First-principles data

compound; symmetry; method; remark; result
Li6Mn2ON2S(10-11) surface; R3m; DFT-r2SCAN; may be polar; surface energy per unit area 0.7 J/m2
Zr2TiN2; C2/m; DFT-r2SCAN; -; "crystallographic density D_x 6.36 g/cm³; formation energy with respect to competing phases 9 meV/atom; crystal binding energy relative to isolated atoms 6.77 eV per atom; electronic density of states at the Fermi level N(E_F) 0.35 per eV per atom"